First-principles data

zinc blende SiGe, V(Si)-B(Ge), an ordered alloy, charge +1, atom: Si with 1 B at 2.03 Å and 3 Ge at 2.43 to 2.44 Å, 2.0 Å from the defect by r2SCAN => ground-state Bader charge of Si 0.76 e, change in Si Bader charge relative to the perfect crystal 0.41 e
bare ruthenium(0001), reaction SiMe2Cl2 → SiC2H6* + Cl* + Cl* (in which further bonds part too; SiMe2Cl2 = dichlorodimethylsilane), 1.01 nm² surface unit cell by optB88-vdW//r2SCAN+rVV10 (remark: not checked against measurements; other bonds change too) => energy of the adsorbed products relative to the separated reactants, with surface annealing -2.76 eV
Ir(PF3) adsorbed on Al/Ir-terminated IrAl(110) by rev-vdW-DF2 => Bader net charge Q_ads -1.06 e, work function change upon adsorption at one adsorbate per 1.02 nm² 0.28 eV, highest-frequency harmonic mode of the adsorbate 818 cm^-1
amorphous In-Ga-Zn-O (In:Ga:Zn = 2:1:1), O atom (bonded to 3 Ga; 2.75 Å from the defect) at an O vacancy (charge +2; the missing O was bonded to 1 In, 2 Ga and 1 Zn; nearest metals Ga at 2.1 Å, Ga at 2.2 Å, In at 2.7 Å, Ga at 3.0 Å and Zn at 3.1 Å) by r2SCAN (remark: such values missed their lab check; a learned potential made the glass; includes a lasting rearrangement of the glass) => ¹⁷O NMR quadrupolar coupling parameter C_Q 5.28 MHz, electric field gradient asymmetry parameter 0.17
clean Ru(0001) surface versus an a-SiO₂ surface with 4.1 OH groups per nm², initial uptake of (2,4-dimethylpentadienyl)(ethylcyclopentadienyl)ruthenium after the inhibitor acetylacetone (enol) (100 Pa; a full layer wherever it stays), precursor pressure at the surface 10 Pa by transition-state theory on rev-vdW-DF2//r2SCAN+rVV10 (no better than guessing on published processes) (remark: this method missed its lab check on sticking probabilities; first steps on ideal surfaces, not a film's selectivity; one patch of a glass that a learned potential made; the limits are for a further step that takes 1 s or no time; the slab has a lower form; this approach missed its lab check on selectivity; uptake on Ru(0001) may be too high; uptake on SiO2 is rough) => lower limit of log_10[R_uptake(Ru(0001))/R_uptake(SiO₂)] at 150 °C -12.8, orders of magnitude by which uptake on Ru(0001) is faster than on SiO₂ at 150 °C, upper limit -3.4
adsorbed RhCl(CO)₂ on Rh(111) by optB88-vdW//rev-vdW-DF2 (remark: the same calculation in rev-vdW-DF2 missed its lab check) => adsorption energy ΔE_ads (exothermic negative) -3.53 eV, formation energy E_f with respect to solid rhodium and gaseous CH₄, H₂O, HCl and H₂ 1.25 eV
amorphous hydrogenated silicon carbonitride (a-SiCN:H) containing 39 at.% hydrogen (Si₃₆N₂₂C₂₈H₅₄ model), reaction Si-CH3 + HCl → Si-Cl + CH4 of one molecule with one Si-CH3 bond, site selected as typical, Si–C distance 1.86 Å, first shell of 2 N and 2 C for the attacked Si, 3 H and 1 Si for the leaving C, Si–C–neighbor angles 110°, 110°, 113° by PBE0-D3(BJ) on r2SCAN+rVV10 geometries (remark: the same calculation in r2SCAN+rVV10 missed its lab check on reaction energies; the glass is a bond-switching model) => ΔE_rxn (vs. free molecule + empty glass, by-product removed to the gas phase, negative = favourable) -1.25 eV
wurtzite GaN [P6₃mc, #186], V(N)-Cd(Ga), total spin moment of 0 μB in the +2 charge state and 1 μB in the +1 charge state by DD-r2SCAN (remark: one charge is never the lowest (negative U); such values missed their lab check) => free-to-bound emission linewidth at 0 K (electron capture in charge state +2) 0.39 eV
amorphous In-Ga-Zn-O (In:Ga:Zn = 1:3:2), O atom (bonded to 1 In, 1 Ga and 1 Zn at 1.85 to 2.10 Å), undefected host, quenched structure no. 1 by r2SCAN with semicore states (remark: such values missed their lab check; a learned potential made the glass) => ¹⁷O NMR quadrupolar coupling parameter C_Q 5.12 MHz
Cu [Fm3̄m, #225], interstitial-interstitial B–O complex, 108-site supercell, B–O distance 2.81 Å, 2 shared host neighbors, B coordinated by 6 Cu and O by 6 Cu by r2SCAN (remark: not checked against measurements; the lone B has another site of nearly the same energy) => binding energy Eb (positive values indicate an attractive interaction) -0.118 eV
slab model of the orthorhombic Pca21 ZrO₂ (011) surface (free-standing, 8 cation layers), polar axis ∥ c, double-sided NH₃ adsorption at 3 per 38 Å² per face by r2SCAN+rVV10 (remark: not checked against measurements; it may have no barrier to the lower form; only metastable) => interlayer spacing between cation layers 1 and 2 (numbered from the positively polarized surface) 1.520 Å, interlayer spacing between cation layers 2 and 3 (numbered from the positively polarized surface) 1.947 Å, interlayer spacing between cation layers 3 and 4 (numbered from the positively polarized surface) 1.753 Å, interlayer spacing between cation layers 4 and 5 (numbered from the positively polarized surface) 1.856 Å, interlayer spacing between cation layers 5 and 6 (numbered from the positively polarized surface) 1.755 Å, interlayer spacing between cation layers 6 and 7 (numbered from the positively polarized surface) 1.850 Å
gas-phase ion-pair formation e⁻ + SbHMe → SbMe⁺ + H⁻ + e⁻ by r2SCAN-D4//ωB97X-D3(BJ) (remark: not checked against measurements) => thermochemical threshold at 0 K 9.99 eV
H/Si(100)-(2×1) (1 H per dimer atom) + HCl (2.5 nm⁻²), recoil ejection of SiHCl2 from the surface, entire SiHCl₂ fragment knocked perpendicularly away from the surface, initially held by 1 Si–Si bond with its Si atom 1.08 Å lower than the highest atom, lateral cell area 1.18 nm², 0 K by r2SCAN (remark: Bader's method divides the host's own bonds unreliably) => Bader charge on the kicked Si atom before the kick 1.83 e, mean partial charge from Bader analysis on the silicon attached to it before momentum transfer 0.13 e
α-AlF₃(011̄2) plus one AlF₃ unit, reaction Al(HCOO)2* + F* + HCOOH(g) → Al(HCOO)3* + HF(g) at the added Al atom (originally bonded to 5 F), surface unit cell of 1.92 nm² by r2SCAN+rVV10 (remark: not checked against measurements; a state may be metastable) => reaction energy of the ligand uptake step 0.32 eV
Cl-covered monoclinic HfO₂(1̄11), 9.2 Cl atoms/nm², reaction Hf(PEt3)* + 4 Cl* → Hf vacancy + HfCl4(PEt3)(g) at a top Hf atom (originally bonded to 4 O and 3 Cl), surface unit cell of 1.31 nm² by RPBE//r2SCAN+rVV10 (remark: not checked against measurements; a state may be metastable; includes the strain of a crowded layer; may include a rearrangement of the surface) => ΔE_des of the etch product -0.77 eV
one tin adatom on unsupported graphene with a 555–777 reconstructed divacancy by RPBE on r2SCAN+rVV10 geometries (remark: not checked against measurements) => activation energy for penetration of the sheet from the site where it lands 7.45 eV